{"compound": "Al4PAs3", "space_group": "Amm2", "method": "SevenNet-l3i5 (machine-learned potential)", "bulk elastic modulus [GPa]": 72}